Simulation summary

We ran DFT (PBEsol) on a slab model of the (001) surface of PbLiCsSe2 (about 10 Å thick (on the ordered crystal's own axes), with Tl for the outermost Cs) and found that its electron affinity (EA) is 3.66 eV. We ran r2SCAN meta-GGA on a sheet of HfTiS2Se2 (P2/m) (1 layer) and found that its electron affinity (EA) is 5.59 eV. We ran DFT (PBEsol) on a (100)-oriented BiMgCs surface (P4/nmm, tetragonal) (5.0 Å film) and found that its electron affinity (EA) is 1.73 eV. We ran r2SCAN meta-GGA on the (010) surface of Ca2CoTeO6 (P21/c) (8.4 Å film) and found that its electron affinity (EA) is 4.84 eV. We ran r²SCAN+D3(BJ) on a (010)-oriented Hg3STe2 surface (Cmc2_1, orthorhombic) (11.5 Å film) and found that its electron affinity (EA) is 4.57 eV. We ran HSE06 hybrid DFT on the (001) surface of BaSnO3 (C2/c) (11.0 Å film) and found that its electron affinity (EA) is 2.15 eV. Experimentally, BaSnO3 (Pm-3m) has an electron affinity of 3.91 eV. When a (100)-oriented strontium trisulfide surface (P-42_1m, tetragonal) (10.0 Å film) is calculated with DFT-LDA, the electron affinity (EA) is 4.06 eV. We ran DFT-LDA on a freestanding sheet of Be2H3BO5 (P1, triclinic) (1 layer) (remark: doubtful) and found that its electron affinity (EA) is 1.17 eV. When a freestanding sheet of Al2Se5 (C2/m, monoclinic) (4 layers) is calculated with r²SCAN+D3(BJ), the electron affinity (EA) is 3.92 eV. We ran DFT-LDA on the neutral V_Se defect (6-fold site) in a sheet of Al2Mg2S2Se3 (36-atom cell) and found that its electron affinity (EA) is 3.28 eV. We ran HSEsol on a (11-20)-oriented Al3In2P5 surface (R3m, rhombohedral) (8.0 Å film) and found that its electron affinity (EA) is 3.96 eV. When a (110)-oriented triclinic copper(II) tungstate surface (10.3 Å film) is calculated with HISS (remark: not the ground state; doubtful: this k-mesh is coarse for a metal), the electron affinity (EA) is 4.75 eV. When a (110)-oriented AlTlFr2F6 surface (Fm-3m, cubic) (12.9 Å film) is calculated with HSE06 hybrid DFT, the electron affinity (EA) is 1.65 eV. When a (010)-oriented TlThTe2Br surface (P2_1/m, monoclinic) (4.4 Å film) is calculated with DFT (PBEsol), the electron affinity (EA) is 3.54 eV. We ran DFT-LDA on a (11-20)-oriented GaBaGeH surface (P3m1, trigonal) (4.3 Å film) and found that its electron affinity (EA) is 2.84 eV. We ran DFT (PBEsol) on a (001)-oriented SnGe2 surface (I4_1/amd, tetragonal) (13.5 Å film, hydrogen-capped) and found that its electron affinity (EA) is 4.27 eV. When a (100)-oriented ZnHg3Te4 surface (I-42m, tetragonal) (9.6 Å film) is calculated with HSE06 hybrid DFT, the electron affinity (EA) is 3.86 eV. When a freestanding sheet of aluminium selenide (P3m1, trigonal) (2 layers) is calculated with DFT-LDA (remark: doubtful: the smearing may have much effect on the result), the electron affinity (EA) is 6.57 eV. When the (010) surface of Cu2ZnGeS2Se2 (Pmn21) (13.2 Å film) is calculated with HSE12s, the electron affinity (EA) is 3.83 eV. When a (010)-oriented Zn2Hg2S3Se surface (Cm, monoclinic) (8.0 Å film) is calculated with r2SCAN meta-GGA, the electron affinity (EA) is 4.30 eV. When a freestanding sheet of BiSF (Pnma, orthorhombic) (2 layers) is calculated with DFT-LDA, the electron affinity (EA) is 4.40 eV. We ran DFT (PBEsol) on a (11-20)-oriented Zn4SSe2Te surface (R3m, rhombohedral) (4.0 Å film) and found that its electron affinity (EA) is 3.20 eV. We ran r2SCAN meta-GGA on a slab model of the (001) surface of MgNaRbO2 (about 9 Å thick (on the ordered crystal's own axes)) and found that its electron affinity (EA) is 1.42 eV. We ran r2SCAN meta-GGA on the (11-20) surface of BaCu2Se2 (P-3m1) (4.2 Å film) and found that its electron affinity (EA) is 1.90 eV. We ran TASK on the (010) surface of Ag2CdSiSeTe3 (Cm) (8.8 Å film) and found that its electron affinity (EA) is 3.74 eV. When a freestanding sheet of germanium monophosphide is calculated with MS0, the electron affinity (EA) is 4.17 eV. We ran HISS on a freestanding sheet of ZnSnTe2 (P6_3mc, hexagonal) (2 layers) (remark: doubtful) and found that its electron affinity (EA) is 5.75 eV. When a (100)-oriented ZnCdO2 surface (Pna2_1, orthorhombic) (11.8 Å film) is calculated with DFT (PBEsol), the electron affinity (EA) is 5.22 eV. When the neutral V_Te defect in a sheet of Ga2TeSe (32-atom cell) is calculated with r2SCAN meta-GGA, the electron affinity (EA) is 4.20 eV. We ran r2SCAN meta-GGA on a slab model of the (100) surface of CdBa2B2O6 (about 8 Å thick, with Ca for the outermost Ba) and found that its electron affinity (EA) is 2.48 eV. We ran DFT (PBEsol) on the (001) surface of CaFeGe2O6 (C2/c) (10.4 Å film) and found that its electron affinity (EA) is 3.22 eV. We ran DFT-LDA on a (001)-oriented CdCa2O3 surface (Immm, orthorhombic) (15.0 Å film) and found that its electron affinity (EA) is 1.80 eV.